Computed values

compound & space group & system & functional & surface energy [J/m2] \\
\hline
Ta2V4InSn & P4/mmm & (113) facet & r2SCAN & 2.0 \\